Simulation summary

- Ir1 Pd1 Si4 Y2 [#38]: r2SCAN Y 4d electron count per atom (filled states) 2.1, occupied Y 4d band centre relative to E$_F$ -2.66 eV, Ir 5d electron count per atom (filled states) 8.1, occupied Ir 5d band centre relative to E$_F$ -3.68 eV, Pd 4d electron count per atom (filled states) 9.2, occupied Pd 4d band centre relative to E$_F$ -4.59 eV
- Ag1 As2 Sm1 [#129]: r2SCAN ρλ along the worst axis 382 ×10⁻¹⁶ Ω m²
- Bi1 Ge1 In1 O5 [#15]: r2SCAN effective hole mass along a direction tilted 3° from the normal to the b–c plane 1.9 m₀, m$_h$* along b 3.5 m₀, hole effective mass at 3° from the c axis 3.5 m₀
- Al5 Hf1 Mn1 [#123]: r2SCAN absorption cross section per particle volume (C$_{abs}$/V) for a small sphere immersed in water, 400 to 700 nm 14 μm²/μm³, absorption cross section per particle volume (C$_{abs}$/V) for a small sphere immersed in water, 700 to 1350 nm 3.9 μm²/μm³
- RbLiNd2Mo4O16 [C2/c]: r2SCAN absolute value of eQV_zz/h at the lithium nucleus 0.149 MHz, frequency of the uppermost Li NQR line 0.077 MHz
- Ba1 O6 Pt1 Ta1 [#149]: r2SCAN bulk modulus divided by modulus of rigidity 3.15, longitudinal sound velocity 4.32 km s⁻¹, shear-wave speed c$_s$ 2.04 km s⁻¹, average acoustic velocity 2.30 km s⁻¹, T$_D$ 273 K, minimum lattice thermal conductivity 0.75 W/m-K
- La4 Sn3 [#220]: r2SCAN ΔH$_f$ -0.93 eV atom⁻¹
- Ba2 Pt4 Sb3 Sr1 [#115]: r2SCAN+rVV10 absorption cross section per particle volume (C$_{abs}$/V) for a small sphere immersed in water, 400 to 700 nm 18 μm²/μm³, absorption cross section per particle volume (C$_{abs}$/V) for a small sphere immersed in water, 700 to 1350 nm 6.8 μm²/μm³
- Tl2SnSeS [P21/m]: r2SCAN+rVV10 Se 4p electron count per atom (filled states) 4.5, band center ε_4p − E$_{VBM}$ of occupied Se states -2.96 eV, S 3p electron count per atom (filled states) 4.6, band center ε_3p − E$_{VBM}$ of occupied S states -3.16 eV
- Ag9 La3 Zn2 [#71]: r2SCAN perceptual lightness L* 84, redness (a*) -1, CIELAB b* (+ yellow, − blue) 6, chroma C* 6
- SrPbSe2 [P4/mmm]: r2SCAN+rVV10 V/N 29.7 A^3/atom
- Ce2Pd2In [P4/mbm]: r2SCAN magnetic moment per atom 0.37 μB per atom
- Ag1 K2 P1 Se4 [#70]: r2SCAN+rVV10 shifted to the HSE06 gap long-wavelength refractive index 2.20, electronic contribution to the dielectric constant 4.82, refractive index n (λ = 589 nm) 2.34, birefringence Δn at long wavelengths 0.131, birefringence at 589 nm 0.148, direct-transition absorption onset at α = 1 × 10⁴ cm⁻¹ 2.65 eV
- Rb2CaCeS4 [P2/m]: r2SCAN+rVV10 Rb 4p electron count per atom (filled states) 6.0, band center ε_4p − E$_{VBM}$ of occupied Rb states -10.06 eV, Ce 5d electron count per atom (filled states) 2.1, Ce 4f electron count per atom (filled states) 1.0, band center ε_4f − E$_{VBM}$ of occupied Ce states -0.67 eV, S 3p electron count per atom (filled states) 5.0
- NiNb2Te2O10 [P-1]: HSE06 calculated direct band gap 4.15 eV, calculated band-gap energy (incl. SOC) 4.03 eV
- Ag1 Ba4 O12 Sn3 [#229]: r2SCAN ΔH$_f$ -2.11 eV atom⁻¹
- Co1 Mn4 Ru1 [#65]: r2SCAN shortest Mn–Co bond length 2.56 Å, shortest Mn–Ru bond length 2.58 Å
- CePI [C2/m]: r2SCAN+rVV10 magnetic moment per atom 0.00 μB per atom
- CaY2SnO6 [R-3]: r2SCAN shifted to the HSE06 gap long-wavelength refractive index 1.88, electronic contribution to the dielectric constant 3.53, refractive index n (λ = 589 nm) 1.91, birefringence Δn at long wavelengths 0.043, birefringence at 589 nm 0.045, Abbe's number 44
- Co4 La3 Sn13 [#223]: r2SCAN wavelength at the reflectance minimum 440 nm, reflectance at the dip 56 %
- Ca2 Cr1 H6 [#225]: r2SCAN imaginary part of the interband dielectric function at 0.5 eV 1.1, imaginary part of the interband dielectric function at 0.75 eV 1.0, imaginary part of the interband dielectric function at 1 eV 0.35, imaginary part of the interband dielectric function at 1.25 eV 0.10, imaginary part of the interband dielectric function at 1.5 eV 0.03, imaginary part of the interband dielectric function at 2 eV 0.54
- C$_5$H$_6$N$_2$O$_5$ [#2]: r2SCAN+rVV10 distance to the convex hull 97 meV per atom, cohesive energy of the solid 4.96 eV atom⁻¹, mass density 1.83 g/cm3
- Ag1 Pd5 Y3 [#193]: r2SCAN D(E$_F$) 0.43 per eV per atom
- (H$_3$O)Cr(H$_5$O$_2$)F$_5$·2H$_2$O [#7]: r2SCAN+U+rVV10 Bader volume averaged over Cr sites 7.4 Å3, Bader volume averaged over O sites 18.3 Å3, Bader volume averaged over H sites 1.5 Å3, Bader volume averaged over F sites 14.9 Å3